DFT results

AlAg (R-3m)
functional: DFT-r2SCAN
density of states within about 0.2 eV of the Fermi level: 0.311 states/eV per atom
mean Fermi velocity: 9.873 10⁵ m/s

V2O3 (vanadium sesquioxide) (R-3m)
functional: PBE+rVV10L
remark: doubtful: it includes the strain energy of another functional's geometry
formation energy: -2.00 eV/atom
experiment: V2O3 (hexagonal, R-3c): formation enthalpy = -1218.8 kJ/mol (298 K)

ordered Cd0.25Zn0.75O (Pm), under biaxial strain of +1.5% in the (001) plane
functional: BLYP
energy relative to the unstrained cell: 3.002 meV/atom
mean in-plane stress, positive in tension: 2.321 GPa

ordered CaCl0.4Br1.6 (P4/n)
functional: PET-MAD-S 1.6 (machine-learned potential)
volume: 27.6 Å³/atom

Y2HfGeO7 (Cm), pressure: 5 GPa
functional: PET-MAD-S 1.6 (machine-learned potential)
volume: 12.0 Å³/atom

vacancy-ordered double perovskite cesium hexachloropalladate(IV), lattice parameters set to Cs2PdBr6 values
functional: PET-OMAD-S (machine-learned potential)
lowest optical phonon at the zone centre (negative if imaginary): 36.17 cm⁻¹

Cd3SeTe2 (Cm)
functional: Stillinger-Weber (force field)
volume: 31.8 Å³/atom

K2OsF5Br (I4mm)
functional: DFT-PBEsol
remark: doubtful: it includes the strain energy of another functional's geometry
formation energy: -1.99 eV/atom